compound & space group & theory & result \\
\hline
RbReCl$_{4}$ & Cmcm, No. 63 & r²SCAN+rVV10 & magnetic moment 0.00 μB/atom \\
NaV$_{2}$F$_{6}$ & P4/n, No. 85 & PBE+U & calculated band gap 0.52 eV \\
IrCu$_{3}$H$_{6}$ & P$\bar{3}$1c, No. 163 & HSE06 & calculated band gap 2.18 eV \\
Zr5Nb7N3 & P4/mmm & r²SCAN & magnetic moment 0.00 μB/atom \\